DFT results

Crystal, Space group, System, Theory, Remark, Result
h-BN, -, "B vacancy next to N on the B site (V_B–N_B), at the measured lattice, charge +1, spin 1, about C2v symmetry, nucleus: B with 3 N at 1.42 to 1.44 Å, 2.5 Å from the atom with the most spin, mean of 2 alike", HSE06, in a test radical the isotropic part was over 25% off the all-electron value, a_iso(¹¹B) -1.37 MHz; axial part b of the boron-11 hyperfine tensor (where A∥ = a + 2b) -0.57 MHz
C, Fd-3m, "substitutional O next to substitutional B (O_C–B_C), charge -2, spin 1/2, about C1 symmetry, nucleus: B with 1 O at 1.44 Å and 3 C at 1.57 to 1.61 Å, part of the defect, 2.77 Å from the atom with the most spin", r2SCAN on HSE06 geometries, in a test radical the isotropic part was over 25% off the all-electron value, a_iso(¹¹B) -2.48 MHz; axial part b of the boron-11 hyperfine tensor (where A∥ = a + 2b) 1.11 MHz
4H-SiC, -, "Mg-for-Si substitution next to a B-for-C substitution (Mg_Si–B_C), 4H polytype, charge -2, spin 1/2, on the quasi-cubic site of C and the quasi-cubic site of Si, about C3v symmetry, nucleus: B with 3 Si at 1.89 to 1.90 Å and 1 Mg at 2.21 Å, part of the defect and with the most spin", HSE06, in a test radical the isotropic part was over 25% off the all-electron value, a_iso(¹¹B) 37.2 MHz; axial part b of the boron-11 hyperfine tensor (where A∥ = a + 2b) 33.5 MHz
wurtzite AlN, -, "Sc-for-Al substitution next to a B-for-Al substitution (Sc_Al–B_Al), charge -1, spin 1/2, about C1 symmetry, nucleus: B with 4 N at 1.55 to 1.72 Å, part of the defect, 3.14 Å from the atom with the most spin", PBEsol on HSE06 geometries, -, a_iso(¹¹B) 61.1 MHz; axial part b of the boron-11 hyperfine tensor (where A∥ = a + 2b) 1.77 MHz; boron-11 quadrupole coupling constant (QCC) -0.83 MHz; atomic spin population (Voronoi partitioning) 0.024 electrons
Hf1 O4 Si1, I4_1/amd, "B-for-Si substitution next to a B-for-Si substitution (B_Si–B_Si), charge -1, spin 1/2, about C1 symmetry, nucleus: B with 4 O at 1.50 to 1.51 Å, part of the defect, 3.53 Å from the atom with the most spin", DD-PBE0 on HSE06 geometries, this charge is never the stable one, a_iso(¹¹B) -0.69 MHz; axial part b of the boron-11 hyperfine tensor (where A∥ = a + 2b) 0.54 MHz; boron-11 quadrupole coupling constant (QCC) -0.20 MHz; atomic spin population (Voronoi partitioning) 0.000 electrons
wurtzite GaN, P63mc, "B on Ga's site next to Zn on Ga's site, charge 0, spin 1/2, about C1 symmetry, nucleus: B with 3 N at 1.49 to 1.55 Å, part of the defect, 2.78 Å from the atom with the most spin", r2SCAN on HSE06 geometries, in a test radical the isotropic part was over 25% off the all-electron value, a_iso(¹¹B) -1.23 MHz; axial part b of the boron-11 hyperfine tensor (where A∥ = a + 2b) 0.43 MHz
sinoite (Si2N2O), -, "B-for-Si substitution next to an Al-for-Si substitution (B_Si–Al_Si), charge 0, spin 1, about C1 symmetry, nucleus: B with 1 O at 1.44 Å and 3 N at 1.54 to 1.66 Å, part of the defect, 1.58 Å from the atom with the most spin", HSE06, in a test radical the isotropic part was over 25% off the all-electron value, a_iso(¹¹B) -16.7 MHz; axial part b of the boron-11 hyperfine tensor (where A∥ = a + 2b) 1.03 MHz